Calculated properties

Crystal	Symmetry	System	Theory	Remark	Result
reactant complex of the gas-phase ligand exchange Mo((CH3)3CN)2(N(CH3)2)2 + SiH2Cl2 → MoH((CH3)3CN)2(N(CH3)2) + SiHCl2N(CH3)2	-	singlet	ωB97X-D3(BJ)	-	r_Si–N (bond formed during the reaction) 2.02 angstrom; Si-N Mayer bond order (bond formed by the reaction) 0.57
alpha-quartz GeO2	P3121	F on O's site next to interstitial H, charge 0, atom: F with 1 Ge at 1.75 Å, part of the defect	HSE06 ΔSCF on r2SCAN geometries	such values missed their lab check, which had only other elements	F 1s binding energy minus that of fluorine substituting for oxygen in charge state +1 -2.87 eV
antipolar orthorhombic (Pbca) Hf0.75Zr0.25O2 with Gd on 12.5% of the cation sites and compensating vacancies on 3.12% of the O sites	-	stress-free, one quasi-random Hf21Zr7Gd4O62 cell	HSE06 on r2SCAN+rVV10 geometries	not checked against measurements; 4f levels left out	calculated electronic band gap (counting any defect levels) 5.4 eV
clean C54 TiSi2(001) surface	-	Si atom (in SiH2; bonded to 2 H, and to 2 Si and 2 Ti of the surface) of reacted SiH3Cl (split into SiH3 (on Si and Ti) and Cl (on Ti)), coverage 0.64 per nm²	r2SCAN on r2SCAN+rVV10 geometries	the thin slab distorts; the surface is metastable, as it has a lower form; other products may be lower	ground-state Bader charge of Si 1.36 e; Si Bader charge (core-hole state, incl. hole charge) -0.10 e; Bader electrons gained by the adsorbate upon core-hole creation (overestimates the charge transfer) 1.93
wurtzite AlN	P63mc	C on N's site next to Ca on Al's site, charge -1, spin 1/2, about C3v symmetry, nucleus: C with 3 Al at 1.92 Å and 1 Ca at 2.25 Å, part of the defect and with the most spin	DD-PBE0 on HSE06 geometries	-	¹³C Fermi contact term a 40.4 MHz; ¹³C anisotropic hyperfine parameter b (A∥ = a + 2b) 62.9 MHz; Voronoi atomic spin population ρ 0.709 electrons
the reaction AlH(CH3)2* → Al(CH3)2* + H* on Al-terminated Al3Ti(110) precovered with 15.0 F per nm²	-	1.4 nm² cell	RPBE//rev-vdW-DF2	this method puts whole depositions too far uphill; the surface itself rearranges; an adsorbed state may be short-lived; the layer has a lower arrangement that the search missed; may include a further rebuilding of the surface	ΔE_rxn (species adsorbed separately) -1.59 eV
clean wz-ZnO(10-10) surface	-	C atom (in CH3; bonded to 3 H, and to Zn of the surface) of the adsorbed product of the step GaMe3 → GaMe2* + Me*, coverage 0.75 per nm²	r2SCAN ΔSCF on r2SCAN+rVV10 geometries	its lab check passed, but had no case like this; the product may have lower forms	BE(C 1s) relative to E_vac of the surface prior to adsorption (single-line experimental calibration) 287.73 eV
shorted capacitor of wurtzite Al0.67Sc0.33N (0001) on Pt(111) and under Ti(0001)	-	8 cation planes thick, ordered alloy with zigzag chains of the rarer cation, fcc Pt and hcp Ti strained to fit the film, single domain, polarized away from the top interface	RPBE on r2SCAN+rVV10 geometries	not checked against measurements; an electrode reconstructed; an interface reacted	internal electric field along the film normal (positive along the polarization) 6.0 MV/cm
S_Se in free-standing puckered monolayer GeSe	-	-	HSE06	the defect holds the carrier little better than the perfect sheet does; the same atoms are lower as another defect; an unsure charge correction; such values missed their lab check	(0/2−) CTL above the VBM 2.22 eV; (0/2−) CTL below the CBM -0.31 eV; Fermi-level position of the 0/-2 charge-state transition, with the vacuum level as zero -2.89 eV
Ir(111) (clean surface)	-	C atom (bonded to N and 3 C) of intact adsorbed tBuNH2, coverage 0.98 per nm²	RPBE ΔSCF on r2SCAN+rVV10 geometries	its lab check passed, but had no case like this	C 1s BE (vs. E_F, one-point calibration to experiment) 286.13 eV
Co(0001) (clean surface)	-	O atom (bonded to H, and to 3 Co of the surface) of intact adsorbed OH, coverage 1.19 per nm²	r2SCAN on r2SCAN+rVV10 geometries	-	ground-state Bader charge of O -1.27 e; O Bader charge (core-hole state, incl. hole charge) -0.87 e; Bader electrons gained by the adsorbate upon core-hole creation (overestimates the charge transfer) 0.45
Ru(0001) (clean)	-	band of the symmetric C-H stretch of CH3 bonded to three Ru (one mode per cell) at the reacting site before the step Me* + H* → CH4 (earlier: CH4 dissociates at a bond to H), 1.0 nm² cell	rev-vdW-DF2	not checked against measurements	IR intensity per cell from the dynamic dipole normal to the surface 0.1 km/mol
product complex (PC) for Rh(CH2CHCH2)3 + CH3CH2OH → Rh(CH2CHCH2)2(CH3CH2O) + CH3CHCH2 (protolysis, gas phase)	-	singlet	r2SCAN-D4//ωB97X-D3(BJ)	not checked against measurements	H − H(separated reactants) at 298 K -19.8 kJ/mol
the reaction AlCpI* → AlI* + (Cp)* on Al/Rh-terminated RhAl(110)	-	-	harmonic transition-state theory on rev-vdW-DF2	this method missed its lab check on barriers; an adsorbate's ring lies on the surface, and has nearly left its metal	log₁₀ of the forward rate constant k_f (s⁻¹) at 200 °C 10.3; log₁₀ of the forward rate constant k_f (s⁻¹) at 300 °C 10.9; log₁₀ of the forward rate constant k_f (s⁻¹) at 400 °C 11.3
oxidation of the Si-Si linkage in Si(OH)3-SiH2SiH3 (a molecular model of silicon) in aqueous media with H2O2 as the oxidant	-	3 further explicit waters, etchant at 1 mol/L, multistep oxidation	PBE0-D3(BJ)/SMD//B3LYP-D4	this method missed its lab check	ΔG‡(25 °C, largest rise from reactants or any earlier minimum) 87.5 kJ/mol; log10 of the reaction rate per bond in 1/s from the Eyring equation at 25 °C with 1 M etchant -2.5
Sb atom dissolved interstitially in amorphous WSi2	-	relaxed from the largest voids, mean over sites	RPBE on r2SCAN geometries	not checked against measurements; a learned potential made the glass	insertion energy relative to bulk Sb 1.55 eV
h-BN	P63/mmc	C on B's site, net spin 1 μB at charge 0 and 0 μB at charge -1	HISS	-	ΔQ (0/-1) 1.63 amu^½ Å; maximum ionic displacement between the 0 and -1 charge states 0.33 angstrom
Ta(OH)3Cl2···H2O precursor complex on the gas-phase protolysis pathway to Ta(OH)4Cl + HCl	-	singlet	ωB97X-D3(BJ)	-	r_H–Cl (bond formed during the reaction) 2.48 angstrom; H-Cl Mayer bond order (bond formed by the reaction) 0.04
baddeleyite-type HfO2	-	hydrogen in an interstitial position next to a substitutional scandium impurity at the hafnium site (H_i–Sc_Hf), in its lowest form at each charge	HSE06	not checked against measurements	ΔE^f (q = 0, hydrostatic, ΔV/V_0 = -1.5%) -2 meV; ΔE^f (q = 0, hydrostatic, ΔV/V_0 = +1.5%) -6 meV; change in defect formation energy at -2% biaxial strain in the (001) plane for charge state 0 96 meV; change in defect formation energy at +2% biaxial strain in the (001) plane for charge state 0 -86 meV; strain-induced shift in formation energy for charge state q = 0, uniaxial stress along [100], ε = -1% 17 meV; strain-induced shift in formation energy for charge state q = 0, uniaxial stress along [100], ε = +1% -21 meV
2H-MoSe2 (P63/mmc) with Sn on 4.17% of the Mo sites (6.7×10²⁰ cm⁻³)	-	bulk layered crystal, periodic array of neutral dopants, at the undoped r2SCAN+rVV10 lattice, no spin-orbit coupling	LAK on r2SCAN+rVV10 geometries	not checked against measurements	net magnetic moment per dopant 2 μ_B; local magnetic moment of Sn 0.01 μ_B; magnetic moment on the neighbours of Sn 0.02 μ_B
Ruddlesden-Popper Sr5Ti4O13 with 4 Ca for Sr in 2 formula units	-	lowest arrangement found, stress-free, space group C2221	r2SCAN+rVV10	not checked against measurements	ECoN(Sr) 11.3; largest deviation of Sr from its ideal lattice site 0.08 angstrom; average length of the bonds to titanium 1.950 angstrom; minimum Ti bond distance d_min 1.902 angstrom; ECoN(Ti) 6; largest deviation of Ti from its ideal lattice site 0.23 angstrom
reaction Al(Me-amd)(CH3)2* → Al(CH3)2* + Me-amd* on Al/Cu-terminated θ-CuAl2(101)	-	Me-amd: N,N'-dimethylacetamidinate	rev-vdW-DF2	this method missed its lab check; the top lies below the separated reactants or products	E_a from the adsorbed reactant 0.12 eV; apparent activation energy relative to the gas-phase reactant -1.25 eV
bare (100) face of TiN	-	surface Ti atom (bonded to 5 N, and to P of the adsorbate; 0.1 Å below the adsorbate-free surface's top heavy atom) beside reacted PCl3 (split into Cl2P (on Ti) and Cl (on Ti)), coverage 0.86 per nm²	PBEsol ΔSCF on r2SCAN+rVV10 geometries	its lab check passed, but had no case like this; other products may be lower	ΔBE(Ti 2p3/2) vs. the substrate peak -0.03 eV
AlH2(Me-amd) adsorbed on Al-terminated Ni2Al3(10-11)	-	Me-amd: N,N'-dimethylacetamidinate	rev-vdW-DF2	this method missed its lab check on binding energies	adsorption Gibbs free energy ΔG_ads(T, p) at T = 200 °C and p = 10 Pa, harmonic approximation -1.25 eV; adsorption Gibbs free energy ΔG_ads(T, p) at T = 300 °C and p = 10 Pa, harmonic approximation -0.90 eV; adsorption Gibbs free energy ΔG_ads(T, p) at T = 400 °C and p = 10 Pa, harmonic approximation -0.55 eV